| crystal | symmetry | method | remark | result |
|---|---|---|---|---|
| SrY3Rh8 | R3m | r2SCAN meta-GGA | - | elastic shear modulus 58.2 GPa; Young modulus 155 GPa; Poisson's ratio ν 0.33; mass density 9.12 g/cm³; bulk modulus under hydrostatic loading 153 GPa; elastic anisotropy (universal index) 0.29 |
| Sc4PtCu3 | P4/mmm | r2SCAN meta-GGA | - | 3d-projected electron count per Sc site in the occupied bands 1.9; occupied Sc 3d band center relative to the Fermi level -2.16 eV; 5d-projected electron count per Pt site in the occupied bands 9.0; occupied Pt 5d band center relative to the Fermi level -3.98 eV; 3d-projected electron count per Cu site in the occupied bands 9.7; occupied Cu 3d band center relative to the Fermi level -3.29 eV |
| Ag2ZnBi | P4/mmm | r2SCAN meta-GGA | - | volume 20 A^3/atom |
| KAgPuBr5 | C2/c | r2SCAN+rVV10 shifted to the HSE06 gap | - | direct absorption onset at α = 1 μm⁻¹ 3.25 eV; calculated energy difference ΔE (absorption onset minus band gap) 0.05 eV; direct absorption onset at α = 10 μm⁻¹ 5.58 eV; direct absorption coefficient at 589 nm 0.00 per μm; theoretical maximum power conversion efficiency of a 0.5 μm thick solar cell from direct absorption 1.8 % |
| FrCuF3 | P4/mbm | r2SCAN shifted to the HSE06 gap | - | direct absorption onset at α = 1 μm⁻¹ 5.13 eV; calculated energy difference ΔE (absorption onset minus band gap) 0.20 eV; direct absorption onset at α = 10 μm⁻¹ 5.21 eV; direct absorption coefficient at 589 nm 0.00 per μm; theoretical maximum power conversion efficiency of a 0.5 μm thick solar cell from direct absorption 0.0 % |
| Ba2CoCuN | P4/mmm | r2SCAN meta-GGA | - | CIE L* 71; CIELAB a* (+ red, − green) -2; colour coordinate b* 0.00; chroma C* 2 |
| SrMnIrGe2 | I-4m2 | r2SCAN meta-GGA | metallic, and in good metals electrons carry most of the heat | Pugh's ductility index (B/G) 1.50; compressional wave velocity 4.29 km/s; transverse sound velocity 2.55 km/s; average speed of sound 2.82 km/s; Debye characteristic temperature 314 K; minimum lattice thermal conductivity 0.73 W/mK |
| Ca3RhGe3 | Cmcm | r2SCAN meta-GGA | - | resistivity × MFP, worst axis 93.2 ×10⁻¹⁶ Ω m² |
| CoNi6Sn | P-6m2 | r2SCAN meta-GGA | - | orbital-resolved DOS at E_F for Co 3d (eV⁻¹ per Co atom) 1.16; orbital-resolved DOS at E_F for Ni 3d (eV⁻¹ per Ni atom) 1.12; orbital-resolved DOS at E_F for Sn 5s (eV⁻¹ per Sn atom) 0.035; orbital-resolved DOS at E_F for Sn 5p (eV⁻¹ per Sn atom) 0.26 |
| NaRe2O2F6 | C2/m | r2SCAN meta-GGA | - | Re quadrupolar coupling magnitude 2625 MHz; highest zero-field quadrupole resonance frequency of the Re nuclei 785 MHz |
| Cu4Mo5O17 | P-1 | r2SCAN meta-GGA | - | elastic constant C44 38.7 GPa; elastic constant C55 31.1 GPa; elastic constant C66 39.2 GPa; elastic constant C14 -3.4 GPa; elastic constant C15 -3.9 GPa; elastic constant C16 -6.1 GPa |
| Na3Ag3MnCl8 | R-3m | r2SCAN+U | - | m_e* (DOS) 0.40 mₑ; effective density of states for electrons at T = 300 K 6.3e+18 cm^-3; splitting between the lowest CB and the next like-spin CB 0.99 eV; effective mass of a hole (m*_h) 4.7 mₑ; m_dh* 10 mₑ; valence band effective density of states N_v at 300 K 8e+20 cm^-3 |
| ordered YMg1.5Zn1.5 | R3m | r2SCAN meta-GGA | - | unscreened Drude ħω_p 4.64 eV; lowest of the three principal unscreened plasma energies 4.52 eV; lowest plasmon energy ħω_pl 12.35 eV; solar-weighted absorptance of an optically thick sample 42 %; luminous transmittance T_lum for a 10 nm thin film 23 %; bandwidth of hyperbolic dispersion 0.00 eV |
| C14H17NO6S | P-1 | r2SCAN+rVV10 | - | effective mass of electrons 4.60 mₑ |
| Sc3Zn7Ga2 | R-3m | r2SCAN meta-GGA | - | density of states at the Fermi level 0.60 per eV per atom |
| Li2Cu2ZrS4 | C2/m | r2SCAN meta-GGA | - | effective mass of electrons 0.50 mₑ |
| Ag2MnV2Se6 | C2/m | r2SCAN meta-GGA | - | 4d-projected electron count per Ag site in the occupied bands 9.8; occupied Ag 4d band center relative to the Fermi level -3.96 eV; 3d-projected electron count per Mn site in the occupied bands 5.3; occupied Mn 3d band center relative to the Fermi level -3.66 eV; 3d-projected electron count per V site in the occupied bands 3.7; occupied V 3d band center relative to the Fermi level -1.81 eV |
| Sr2Rh2As2N | C2/m | r2SCAN meta-GGA | - | resistivity × MFP, worst axis 33.3 ×10⁻¹⁶ Ω m² |
| ZrTaO4 | I4_1md | r2SCAN meta-GGA | - | formation energy from the elements -3.2 eV/atom |
| ZnSc2VO6 | P1 | r2SCAN+U shifted to the HSE06 gap | - | refractive index (589 nm, 21° from c) 2.12; principal refractive index at 589 nm (20° from b) 2.15; refractive index for 589 nm light polarised at an angle of 16° to the a-axis 2.25 |
| Sr3V2O8 | R-3m | r2SCAN shifted to the HSE06 gap | - | direct absorption onset at α = 1 μm⁻¹ 5.47 eV; calculated energy difference ΔE (absorption onset minus band gap) 0.19 eV; direct absorption onset at α = 10 μm⁻¹ 5.59 eV; direct absorption coefficient at 589 nm 0.00 per μm; theoretical maximum power conversion efficiency of a 0.5 μm thick solar cell from direct absorption 0.0 % |
| Y3Mg3PdGe2 | P-62m | r2SCAN meta-GGA | - | 4d-projected electron count per Y site in the occupied bands 2.2; occupied Y 4d band center relative to the Fermi level -1.96 eV; 4d-projected electron count per Pd site in the occupied bands 9.5; occupied Pd 4d band center relative to the Fermi level -3.22 eV; 4s-projected electron count per Ge site in the occupied bands 1.4; occupied Ge 4s band center relative to the Fermi level -8.59 eV |
| Hf4NbRh3 | Pmmm | r2SCAN meta-GGA | - | total DOS at the Fermi energy calculated with SOC 0.59 per eV per atom; binding energy per atom relative to free atoms (SOC included) 6.46 eV/atom |
| Cu2ZrF8 | I222 | r2SCAN+U | - | Bader volume averaged over Cu sites 9.7 Å^3; Bader volume averaged over Zr sites 9.3 Å^3; Bader volume averaged over F sites 13.2 Å^3 |